As2Ni4Sc (P42/mnm, tetragonal), (001) slab, thickness t = 7.4 Å by r2SCAN => workfunction 4.61 eV
Cr2NPtW (P4/mmm, tetragonal), neutral Cr antisite on the W site, 40-atom supercell, elemental reference states by r2SCAN => formation energy -1.08 eV
LiO2Cl, S substituting for Cl in a sheet, 1 in 8 by r2SCAN (remark: doubtful) => ionization potential 4.66 eV
Ba4SeTe3 (Im-3m, cubic) by PBEsol => calculated energy band gap 0.72 eV
bcc Fe (Im-3m, cubic), Al substitutional, substitution level 1/32 by r2SCAN => DOS within ~0.4 eV of EF 0.733 states/eV per atom, spin polarization near EF -34.45 %, net spin magnetic moment per cell 77.52 Bohr magnetons, max. atomic spin moment ms 2.597 Bohr magnetons
SZr (P4/nmm, tetragonal), Fe-on-Zr substitution, substitution level 1/16 by SCAN+rVV10 (remark: doubtful) => net spin magnetic moment per cell 2.499 Bohr magnetons
Ni6Ga8Al (R-3), Zn substituting for Ga (6-fold site), 1 in 16 by r2SCAN => length of lattice vector a 6.957 Å, cell parameter along the c axis 14.54 Å, mean dopant-site bond length (CN = 6) 2.437 Å, ΔV/V (per-atom volumes) -0.073 %
HfS3 (P21/m, monoclinic), Zn-on-Hf substitution, substitution level 1/12 by r2SCAN+D3(BJ)-ATM => calculated largest energy gap near the Fermi level 0.947 eV, calculated E_LUMO − E_HOMO 0.202 eV [experiment: undoped HfS3 (ZrSe3 type, P21/m): optical gap 2.8 eV (optical absorption)]
As6Mg4Rh7 (Im-3m, cubic), neutral As vacancy, 34-atom supercell, elemental reference states by r2SCAN => formation energy 2.07 eV
GeHf3O8 (P2/m, monoclinic), neutral O vacancy (site 4 of 4), calculated in a cell of 24 atoms by HSE06 => average outward breathing displacement of the defect's nearest neighbours -0.021 Å, largest host-atom relaxation distance 0.069 Å
BaGa2Pt2 (P4/nmm, tetragonal), (100) slab, thickness t = 8.9 Å by TASK => DOS within ~0.2 eV of EF 0.388 states/eV per atom
C2Y3 (P-3m1, trigonal), (11-20) slab, thickness t = 7.2 Å by HSE06 => calculated direct gap Eg,dir 0.469 eV